| crystal | symmetry | theory | result |
|---|---|---|---|
| Y5SbAs4 | I4/m | r2SCAN+rVV10 | mean Bader charge (Y) 1.80 e; mean Bader charge (Sb) -1.70 e; mean Bader charge (As) -1.83 e |
| BiSnSb | P3m1 | r2SCAN+rVV10 | mean Bader charge (Sn) 0.17 e; mean Bader charge (Bi) 0.04 e; mean Bader charge (Sb) -0.22 e |
| Sr2CaCu6B6O18 | C2 | r2SCAN+U | mean Bader charge (Sr) 1.69 e; mean Bader charge (Ca) 1.68 e; mean Bader charge (Cu) 1.19 e; mean Bader charge (B) 2.41 e; mean Bader charge (O) -1.48 e |
| V2CaO5 | Cmcm | r2SCAN+U | mean Bader charge (Ca) 1.62 e; mean Bader charge (V) 2.12 e; mean Bader charge (O) -1.17 e |